Computed values

When the (001) surface of Ge-containing Si at −4% strain and a relative H chemical potential of −0.145 eV is calculated with VASP (PBE), the γ is 0.367 J/m2, the clearing chemical potential is -0.900 eV, the distance in chemical potential to a phase boundary is 0.087 eV and the E_segr is -0.0335 eV.